Computed values

* In2O3 (indium oxide) (space group P-4m2, No. 115): r2SCAN+D4 energy difference ΔE with respect to the Ia-3 phase 398.3 meV atom⁻¹